Cu (Fm-3m, no. 225), large monolayer-high island on the (100) surface, unreconstructed surface, 2D Wulff shape from step edges parallel to [010] and [011], T = 0 K
functional: PBEsol
remark: the same calculation in r2SCAN+rVV10 missed its lab check
ratio of the island's greatest width to its least: 1.36
share of the island's perimeter (taken by the step along [010]): 6 %
share of the island's perimeter (taken by the step along [011]): 94 %

AlNi (Pm-3m, no. 221), large monolayer island on the Al-ended (100) surface, unreconstructed surface, 2D Wulff shape from step edges parallel to [010] and [011], T = 0 K
functional: r2SCAN+rVV10 on rescaled PBEsol geometries
remark: this method missed its lab check; not converged with the slab's thickness or the k-mesh; sensitive to numerical error, as the lowest step costs so little
ratio of the island's greatest width to its least: 1.41
share of the island's perimeter (taken by the step along [010]): 100 %
share of the island's perimeter (taken by the step along [011]): 0.0 %

Rh (Fm-3m, no. 225), large monolayer-high island on the (100) surface, unreconstructed surface, 2D Wulff shape from step edges parallel to [010] and [011], T = 0 K
functional: r2SCAN+rVV10 on rescaled PBEsol geometries
remark: this method missed its lab check; run without spin, though a magnetic state lies lower
ratio of the island's greatest width to its least: 1.41
share of the island's perimeter (taken by the step along [010]): 0.0 %
share of the island's perimeter (taken by the step along [011]): 100 %